With optB88-vdW, we obtain for K$_{2}$AuBr$_{4}$ (P4/mmm) (remark: doubtful: a missing or small moment may come from starting with too little spin, or none) a density of states N(E) averaged over approximately E$_{F}$ ± 0.4 eV of 0.300 states/eV per atom.

Calculations on Hf$_{2}$TiZr$_{6}$Ag$_{3}$ (Cmmm) (biaxially strained by -1.5% in the (001) plane) with r2SCAN+SOC yield a density of states N(E) averaged over approximately E$_{F}$ ± 0.4 eV of 0.827 states/eV per atom.

With PBEsol, we obtain for VAg4 (Fmmm) (remark: doubtful: a missing or small moment may come from starting with too little spin, or none) a density of states N(E) averaged over approximately E$_{F}$ ± 0.4 eV of 0.723 states/eV per atom and a Γ-point frequency of the computational cell's topmost phonon branch of 229.7 cm-1.

Calculations on Ag4Br2I5Cl (Cm) with PBEsol+D3(BJ) yield a density of states N(E) averaged over approximately E$_{F}$ ± 0.4 eV of 0.542 states/eV per atom.

With MS0, we obtain for orthorhombic Ru₂PdPtO₈ (Immm) a density of states N(E) averaged over approximately E$_{F}$ ± 0.4 eV of 0.527 states/eV per atom.

Calculations on PdCd$_{2}$ (I4/mcm) (same cell size and shape as PdIn$_{2}$) with WC yield a density of states N(E) averaged over approximately E$_{F}$ ± 0.4 eV of 0.316 states/eV per atom.

Calculations on In$_{3}$AlPNSb$_{2}$ (Pm) with r2SCAN+SOC yield a density of states N(E) averaged over approximately E$_{F}$ ± 0.4 eV of 0.108 states/eV per atom.

With optB86b-vdW, we obtain for Y$_{3}$PS$_{2}$ (P$\bar{3}$m1) a density of states N(E) averaged over approximately E$_{F}$ ± 0.4 eV of 0.384 states/eV per atom.

Calculations on Ba$_{3}$Hf$_{3}$Sb$_{5}$P (Cm) with LDA yield a density of states N(E) averaged over approximately E$_{F}$ ± 0.4 eV of 0.271 states/eV per atom.

Calculations on MnV2 (I41/amd) with PBEsol yield a density of states N(E) averaged over approximately E$_{F}$ ± 0.4 eV of 0.892 states/eV per atom, a spin polarization P close to the Fermi level of 15.70 %, a Γ-point frequency of the computational cell's topmost phonon branch of 477.5 cm-1 and a maximum spin magnetic moment on a single atom of 2.171 Bohr magnetons.

Calculations on D019 WIr$_{3}$ with optB88-vdW yield a density of states N(E) averaged over approximately E$_{F}$ ± 0.4 eV of 0.564 states/eV per atom.

Calculations on Ba$_{3}$Mg$_{2}$ZnCu$_{6}$ (C2/m) with AM05 yield a density of states N(E) averaged over approximately E$_{F}$ ± 0.4 eV of 0.528 states/eV per atom.

With PBEsol, we obtain for ZrPdAl (Imma) (remark: doubtful: a missing or small moment may come from starting with too little spin, or none) a density of states N(E) averaged over approximately E$_{F}$ ± 0.4 eV of 0.949 states/eV per atom.

With LDA, we obtain for TaNbS2 (P-31m) a density of states N(E) averaged over approximately E$_{F}$ ± 0.4 eV of 0.568 states/eV per atom, an excess enthalpy over a mechanical mixture of P63/mmc NbS and P63/mmc TaS of -3.517 meV/atom and a Γ-point frequency of the computational cell's topmost phonon branch of 406.2 cm-1.

With HSE06, we obtain for monoclinic Sc₆IrRuPt₄ (C2/m) (remark: doubtful: the cells may differ in a second way, such as a distortion that only some of them made, so their differences needn't come from the stated change) a density of states N(E) averaged over approximately E$_{F}$ ± 0.4 eV of 0.405 states/eV per atom and an excess enthalpy over a mechanical mixture of P$\bar{3}$m1 Sc$_{3}$RuPt$_{2}$ and P$\bar{3}$m1 Sc$_{3}$IrPt$_{2}$ of 1.365 meV/atom.

With PBEsol, we obtain for Zr$_{2}$BiAsSe$_{2}$ (Cm) a density of states N(E) averaged over approximately E$_{F}$ ± 0.4 eV of 0.215 states/eV per atom, a Γ-point frequency of the computational cell's topmost phonon branch of 243.5 cm-1 and an excess enthalpy over a mechanical mixture of Immm ZrAsSe and Immm ZrBiSe of -14.82 meV/atom.